Computed values

Crystal	Symmetry	System	Theory	Remark	Seebeck coefficient at 900 K (doping 1e+18 per cm³) [μV/K]	Seebeck coefficient at 900 K (doping 1e+19 per cm³) [μV/K]	Seebeck coefficient at 900 K (doping 1e+20 per cm³) [μV/K]	Seebeck coefficient at 900 K (doping 1e+21 per cm³) [μV/K]
orthorhombic ThReB4	Cmmm, #65	n-type conduction	r2SCAN with spin–orbit coupling	The undoped crystal's own electrons and holes change the coefficient by 10 μV/K or more up to 10²¹ per cm³ at 300 K, up to 10²¹ at 600 K and up to 10²¹ at 900 K, and the second set's often at heavier doping and lower temperature too. Those values hang on the overlap, and on giving electrons and holes the same relaxation time. r2SCAN can close a real gap. HSE06 gives these bands no gap	-13	-13	-13	-11